Within r2SCAN, against HSE06's band edges, a vacancy on the O sublattice in t-LaNbO4 is found to have a thermal ionisation energy of the V_O donor to the conduction band of 1.76 eV, an acceptor level above the VBM of 4.96 eV and a depth of the defect's deepest level from the nearer band edge of 2.55 eV.